DFT results

compound; symmetry; system; experiment; method; remark; result
CoCu5; P4/mmm; -; -; MACE-MPA-0 (machine-learned potential); -; "elastic constant C44 83.64 GPa; Poisson's ratio (Hill average) 0.332; longitudinal speed of sound in a polycrystal 4.856 km/s; transverse speed of sound in a polycrystal 2.434 km/s; elastic Debye temperature 356.4 K"
Nb4TiCN4; R3m; at 2.5 GPa; -; r²SCAN; -; change in volume -0.799 %
Sr2ZrTiO6 (strontium zirconium titanium oxide); Fm-3m, no. 225; -; -; r²SCAN0; -; theoretical smallest direct gap 5.021 eV
Al3Ta3N8; P-6; -; -; DFT-LDA; -; volume 14 Å³/atom
InAlPSb; Pmm2, no. 25; -3% axial strain in the [001] direction; -; PET-OMAD-S+D3(BJ) (machine-learned potential); -; lowest optical phonon at the zone centre (negative if imaginary) 54.11 cm⁻¹
Ti3Ge2Si; P6_3/mmc, no. 194; -; -; GGA-PBEsol; -; volume 17 Å³/atom
Ba2BiTaO6 (barium bismuth tantalum oxide); Pmm2, no. 25; -; -; rev-vdW-DF2; -; volume 18 Å³/atom
Nb; -; -; bulk modulus 170.3 GPa (bcc); revPBE; -; bulk modulus 163 GPa
Mg2Pb3Se5 (magnesium lead selenide); I4/mmm, no. 139; +0.8% axial strain in the [100] direction; -; GGA-PBE; -; mean electron mass 0.21 m_e
half-Heusler TiNiSn; F-43m; +2.25% biaxial strain in the (001) plane, other dimensions held; -; SevenNet-0+D3(BJ) (machine-learned potential); -; "energy relative to the unstrained cell 14.69 meV/atom; mean in-plane stress, positive in tension 6.002 GPa"
Cd2ZnSTe2; Imm2, no. 44; -2% isotropic strain within the (001) plane; -; PET-OMat-S+D3(BJ) (machine-learned potential); -; "energy relative to the unstrained cell 3.389 meV/atom; mean in-plane stress, positive in tension -0.977 GPa"
MgZrTa2O8 (magnesium zirconium tantalum oxide); Cm, no. 8; +1% isotropic strain within the (001) plane; -; GGA-PBE; doubtful; hole mass (harmonic mean over directions) 1.408 m_e